Simulation summary

Crystal  Case  Functional  Remark  Result
methylated amorphous SiO2 with 2.8 Si-CH3/nm² and 1.4 OH/nm² (model of SiOCH)  reaction OH* + PhPO3H2 → C6H6O3P* + H2O (PhPO3H2 = phenylphosphonic acid), A = 1.45 nm² per cell  rev-vdW-DF2//r²SCAN+rVV10  not checked against measurements; one patch of a glass that a learned potential made; the slab may have a lower form  ΔE_rxn (separated reactants → separated products) -0.48 eV
the reaction MoCl4* → MoCl3* + Cl* on Si-terminated hexagonal MoSi2(10-11)  -  rev-vdW-DF2  this method puts whole depositions too far uphill; the surface itself rearranges  ΔE_rxn (species adsorbed separately) -1.05 eV
Mo(NH2)(CO)4* decomposition to Mo(NH)(CO)4* + H* over Mo/N-terminated β-Mo2N(001)  -  optB88-vdW//rev-vdW-DF2  this method puts whole depositions too far uphill  ΔE_rxn (species adsorbed separately) 0.03 eV
organosilicate glass (SiCOH) with one methyl group to three Si (modelled as Si30C10O55H30)  reaction Si-CH3 + H2 → Si-H + CH4 of one molecule with one Si-CH3 bond, mean over 3 typical bonds  rev-vdW-DF2 on r²SCAN+rVV10 geometries  the same calculation in r2SCAN+rVV10 missed its lab check on reaction energies; the glass is a bond-switching model  overall reaction energy from the separated molecule and glass to the reacted glass and gaseous by-product (negative if exothermic) 0.01 eV
hydrogenated amorphous silicon carbonitride (SiCN:H) with 39% H (modelled as Si36N22C28H54)  reaction Si-N + HCl → Si-Cl + H-N of one molecule with one Si-N bond, at one 1.77 Å bond picked for a low transition state, with the attacked Si bonded to 2 N and 2 C, and the leaving N to 1 H and 2 Si at angles of 116° and 118° to the bond  PBE0-D3(BJ) on r²SCAN+rVV10 geometries  the same calculation in r2SCAN+rVV10 missed its lab check on reaction energies; the glass is a bond-switching model; the molecule falls apart with no barrier; the attacked bond doesn't fully break  E(product) − E(empty glass) − E(free molecule) -0.97 eV
the reaction SiCH3* + H* → CH4* + Si* on Si-terminated TiSi(210) (axes b < c < a)  -  rev-vdW-DF2  not checked against measurements  ΔE_rxn (species adsorbed separately) -0.14 eV
native cobalt oxide, modelled as wurtzite CoO(0001) with 5.7 bridging OH/nm²  reaction OH* + BuSH → SBu* + H2O (BuSH = butanethiol), A = 1.40 nm² per cell  optB88-vdW//r²SCAN+rVV10  not checked against measurements; this method nearly closes the oxide's gap  reaction energy from the separated reactants to the adsorbed products -1.31 eV; ΔE_rxn (separated reactants → separated products) -0.66 eV; energy cost of desorbing the volatile by-product 0.65 eV
amorphous Si3N4 with 4.3 NH2 and 4.3 NH per nm²  reaction N-[C3H7Cl2Si]* + Hf(NMe2)4 → N-Hf(NMe2)3* + [C3H7Cl2Si]NMe2 (Hf(NMe2)4 = tetrakis(dimethylamido)hafnium) at a full inhibitor layer of trichloro(propyl)silane (bound by Si(nPr)Cl3 + H* → SiC3H7Cl2* + HCl; 2.6 per nm²), less one molecule per cell,, 1.16 nm² cell  rev-vdW-DF2//r²SCAN+rVV10  not checked against measurements; its edge-sharing tetrahedra may be unusually reactive; one patch of a glass that a learned potential made; the slab has a lower form  reaction energy from the separated reactants to the adsorbed products -0.29 eV
Si(100) (2×1) reconstructed surface with every dimer atom capped by one H  reaction Si-H* + Ru(PhEt)(Et-chd) → Si-Ru(PhEt)(Et-chd·H)* (Ru(PhEt)(Et-chd) = (1-ethyl-1,4-cyclohexadiene)(ethylbenzene)ruthenium), A = 1.18 nm² per cell  rev-vdW-DF2//r²SCAN+rVV10  not checked against measurements  ΔE_rxn (separated reactants → adsorbed products, surface annealed) -0.84 eV
reaction Ti(cyclo[CCHCHCHCHCH])(C6H6)* → Ti(C6H6)* + cyclo[CCHCHCHCHCH]* on Si-terminated C54-TiSi2(111)  -  r²SCAN+rVV10//rev-vdW-DF2  this method puts whole depositions too far uphill  ΔE_rxn (species adsorbed separately) -1.03 eV
AlN(0001) with 0.75 ML NH2 + 0.25 ML NH3 on the surface Al atoms  reaction N-H* + Mo(NMe2)4 → N-Mo(NMe2)3* + HNMe2 (Mo(NMe2)4 = tetrakis(dimethylamido)molybdenum), A = 1.00 nm² per cell  r²SCAN+rVV10  not checked against measurements; the polar slab has an unscreened field  net reaction energy with reactants and products at infinite separation and the surface annealed -0.44 eV
CH3C* → CH2C* + H* on Ru(0001)  -  rev-vdW-DF2  not checked against measurements  ΔE_rxn (species adsorbed separately) -0.10 eV
the reaction cyclo[C(CH2CH3)CH2CH2CHCH]* → EtCpH* + H* on Ni-terminated δ-Ni2Si(100) (axes b < a < c)  EtCpH: 1-ethylcyclopentadiene  optB88-vdW//rev-vdW-DF2  not checked against measurements  ΔE_rxn (species adsorbed separately) -0.21 eV
the reaction CH2C(O)CHCHCHCH* + O* → CHCHCHCHC(CH)O* + OH* on Ir(211)  -  rev-vdW-DF2  not checked against measurements  ΔE_rxn (species adsorbed separately) -0.02 eV
the reaction Al(C2H5)(hfac)* → Al(C2H5)* + hfac* on Al-terminated θ-CuAl2(001)  hfac: hexafluoroacetylacetonate  rev-vdW-DF2  this method puts whole depositions too far uphill; the surface itself rearranges  ΔE_rxn (species adsorbed separately) 0.39 eV
bare W(110)  reaction [C2H5O]* + HfCp2Me2 → Me* + [C2H5O]Hf(C5H5)2Me (HfCp2Me2 = bis(cyclopentadienyl)dimethylhafnium) at a full inhibitor layer of ethanol (bound by EtOH → C2H5O* + ½ H2; 6.7 per nm²), less one molecule per cell,, 1.48 nm² cell  rev-vdW-DF2//r²SCAN+rVV10  not checked against measurements; the reference layer relaxed to a lower form  reaction energy from the separated reactants to the adsorbed products -0.64 eV
SiBr3CH3* → SiBr2CH3* + Br* on the Si-terminated NbSi2(10-12) surface  -  RPBE//rev-vdW-DF2  not checked against measurements  ΔE_rxn (species adsorbed separately) -0.79 eV
the reaction (CH3)2NNH2* → CH3N(CH2)NH2* + H* on Mo(110)  -  rev-vdW-DF2  not checked against measurements  ΔE_rxn (species adsorbed separately) -0.79 eV
amorphous HfO2 with 6.7×10¹⁴ OH/cm²  reaction butanal → butanal* (bound by its C and its O), A = 1.19 nm² per cell  r²SCAN+rVV10  not checked against measurements; one patch of a glass that a learned potential made  reaction energy from the separated reactants to the adsorbed products -0.92 eV
hydroxylated monoclinic ZrO2(-111), with 4.5 bridging OH per nm²  reaction O-Zr(C5H5)(NMe2)2* → O-Zr(C5H5)(NMeCH2)* + HNMe2 (hydrogen transfer between ligands; following O-H* + ZrCp(NMe2)3 → O-Zr(C5H5)(NMe2)2* + HNMe2; the grafted Zr is bonded to two O of the surface), 1.33 nm² cell  r²SCAN+rVV10  not checked against measurements  energy change of reaction, final state = separated products 2.42 eV; reaction energy to the separated products at the best site found 1.92 eV; ΔE_rxn (adsorbed products, before desorption) 1.75 eV; energy needed to release the adsorbed product into the gas phase 0.67 eV
the reaction CCHCHC(CH)CHC* + O* → CCHCHC(C)CHC* + OH* on Rh(111)  -  RPBE//rev-vdW-DF2  not checked against measurements  ΔE_rxn (species adsorbed separately) 0.01 eV
Cu (111), bare  reaction SiH2I2 → SiH2I* + I* at a full inhibitor layer of butanethiol (bound by BuSH → C4H9S* + ½ H2; 6.1 per nm²), less one molecule per cell,, A = 1.48 nm² per cell  r²SCAN+rVV10  not checked against measurements  reaction energy from the separated reactants to the adsorbed products -0.59 eV
elementary step *TiI → *Ti + *I on the Al-terminated (110) surface of Al3Ti  -  optB88-vdW//rev-vdW-DF2  this method puts whole depositions too far uphill  ΔE_rxn (species adsorbed separately) 0.76 eV
N,N'-dimethylacetamidinate (Me-amd) dissociation Al(Me-amd)I2* → AlI2* + Me-amd* on Al/Co-terminated CoAl(110)  Me-amd: N,N'-dimethylacetamidinate  optB88-vdW//rev-vdW-DF2  this method puts whole depositions too far uphill; an adsorbate has partly split; a bond is so stretched that an adsorbate may be little more than its pieces  ΔE_rxn (species adsorbed separately) 0.58 eV